When AgNiI<sub>4</sub> (C2, monoclinic) (+3% shear strain between [010] and [100]) is calculated with DFT-LDA, the net magnetic moment μ is 0.00 μB/atom.